Simulation summary

Calculations on ScRhS3 (C2/m) with r²SCAN yield a density of 4.22 g/cm3, a formation energy with respect to competing phases of 86 meV/atom and a cohesive energy per atom of 4.99 eV per atom.

With r²SCAN, we obtain for KCaCuF6 (R-3m) a V/N of 16 Å3/atom.

Calculations on U3BC3 (Cmcm) with r²SCAN yield a max. atomic moment of 1.39 μ_B, a magnetic polarization J of 0.00 T and a modulus of the electron spin polarization P(EF) of 0.0 %.

Calculations on hexagonal Ti2Ta3P3 (P63/mcm) with r²SCAN yield a V/N of 15 Å3/atom.